Computed values

Formula & Symmetry & Theory & Remark & Highest optical phonon frequency at Γ [1/cm] \\
\hline
Y$_{2}$Sb & No. 129 & PET-MAD-S 1.6 (machine-learned potential) & without LO-TO splitting & 189 \\
ZrV$_{3}$C$_{4}$ & No. 166 & DFT (PBEsol) & without LO-TO splitting & 717 \\
ScTiIrNi & No. 216 & MACE-MPA-0 (machine-learned potential) & without LO-TO splitting & 251 \\
ordered Ta$_{0.5}$Nb$_{0.5}$Mo & No. 35 & DFT (PBEsol) & without LO-TO splitting & 245 \\
CaFe$_{2}$SiP & No. 107 & PET-OMat-S (machine-learned potential) & without LO-TO splitting & 414 \\
Ag2Cu3 & P4/nmm & PET-OMAD-S (machine-learned potential) & without LO-TO splitting & 239 \\
TiMnIrZn & No. 216 & MACE-MPA-0 (machine-learned potential) & without LO-TO splitting & 222 \\
MgPt$_{2}$Ni & No. 139 & EAM (force field) & doubtful: it relaxed to a cell whose proportions differ from the given one's by over 8%; without LO-TO splitting & 416 \\
CoNi$_{3}$Cu$_{2}$ & No. 164 & DFT (PBEsol) & without LO-TO splitting & 291 \\
WNi$_{3}$ & No. 194 & DFT (PBEsol) & without LO-TO splitting & 272 \\
SrTiNiAs$_{2}$ & No. 119 & DFT (PBEsol) & without LO-TO splitting & 321 \\
Ti$_{2}$RhN & No. 166 & DFT (PBEsol) & without LO-TO splitting & 607 \\
Ti$_{2}$MoCu & No. 225 & DFT (PBEsol) & without LO-TO splitting & 257 \\
ZrPd$_{6}$Au$_{2}$ & No. 12 & EAM (force field) & without LO-TO splitting & 208 \\
W$_{7}$Ni$_{6}$ & No. 166 & PET-OMat-S (machine-learned potential) & without LO-TO splitting & 385 \\
VGa$_{2}$Al$_{8}$ & No. 2 & PET-OMAD-S (machine-learned potential) & without LO-TO splitting & 355 \\